First-principles data

- SrAu2Bi4 in P42/mnm: r²SCAN+rVV10 magnetic moment 0.0 μB/atom
- rhombohedral BaTiO3 in R3m: r²SCAN+rVV10 electron effective mass m* 1.44 m0; vs measured: BaTiO3 (P4mm): electron mass 6.5 m_e
- NaYS4 in P4/nbm, (110) surface: r²SCAN+rVV10 surface energy per unit area 0.6 J m-2
- Mg₅Tc₂ in P6₃/mmc: r2SCAN modulus of rigidity (G) 33 GPa, modulus of elasticity 83 GPa
- U5O4S5 in I4/mmm: PBEsol maximum on-site magnetic moment 1.90 Bohr magnetons, magnetization 0.55 T, absolute spin polarisation at the Fermi level 93 %, energy of the lowest non-ferromagnetic order relative to the ferromagnetic state 15 meV per magnetic atom
- Ti2NiRhSb2 in R3m: r²SCAN+rVV10 mean atomic volume 18 A^3/atom
- Na₆Zn₄O₆(O₂) in P1̄: r²SCAN+rVV10 mean specific surface energy of the Wulff polyhedron 0.71 J m-2, largest {hkl} Wulff area fraction 21 %, flatness of the minimum-surface-energy crystal shape 1.1, Wulff shape elongation 1.255, Wadell sphericity of the Wulff polyhedron 0.91, 5 nm particle formation energy -1.380 eV atom⁻¹
- Ca₂Cu₂HfS₅ in C2/m, start: r²SCAN: G₀W₀@r²SCAN min. Eg^dir (G0W0, r2SCAN start) 0.98 eV, difference between the direct and fundamental band gaps (G0W0 from r2SCAN) 0.15 eV